First-principles data

We ran r2SCAN on interstitial O near the interface of amorphous Al2O3 on bixbyite In2O3(001) (5.0 Å into the amorphous Al2O3 from interface 1, bonded to 2 Al + 1 O at charge 0, bonded to 3 Al at charge -2) (remark: one site in one model; a metastable level in HSE06; its depth differs with its charge; the same calculation in HSE06 missed its lab check) and found that its ε(0/-1) relative to the valence band maximum of bixbyite In$_2$O$_3$ is 1.51 eV and its ε(-1/-2) relative to the valence band maximum of bixbyite In$_2$O$_3$ is 1.16 eV.